Simulation summary

Within r²SCAN+rVV10, the reaction O-H* + InMe3 → O-InMe2* + CH4 (first ligand exchange) on α-quartz SiO2(10-10) terminated by vicinal silanols at 7.6 per nm² (lateral cell area of 1.31 nm²) is found to have a d_In-O (new bond, final state) of 2.14 Å.